Simulation summary

Formula, Symmetry, System, Method, Remark, Result, experiment
magnesium nitride (Mg₃N₂), "R3̄c, rhombohedral", -, r2SCAN, -, lattice parameter a 5.378 Å; lattice parameter c 14.25 Å; crystallographic density Dx 2.817 g cm⁻³; mean nearest-neighbour distance 2.086 Å, Mg3N2 (Ia-3): density 2.71 g/cm³ (specific gravity)
AlB₂N₂P, "P3m1, trigonal", -, HSE06, doubtful: it includes the strain energy of another functional's geometry, enthalpy of formation -0.67 eV per atom, -
MnCo7, Fm-3m, -, PBEsol, -, density of states N(E) averaged over approximately EF ± 0.2 eV 1.456 states/eV per atom; spin polarization around the Fermi energy -18.51 %; highest spin moment of any atom 1.876 Bohr magnetons; magneto-crystalline anisotropy energy per atom (positive values indicate an easy axis) 0.000 meV per atom; magnetocrystalline anisotropy constant K (K > 0 for an easy axis) 0.000 MJ/m³; orbital magnetic moment μL of the most magnetic species 0.018 Bohr magnetons, -
Sc₄RuRh, "I422, tetragonal", at 4 GPa, HSE06, -, elastic modulus C33 222.9 GPa; elastic modulus C44 8.29 GPa; isotropic Poisson ratio (VRH) 0.397; polycrystalline longitudinal elastic wave velocity vl 5.209 km s⁻¹; transverse acoustic velocity vT in polycrystalline form 2.151 km s⁻¹; Debye temperature derived from elastic moduli 270.4 K, -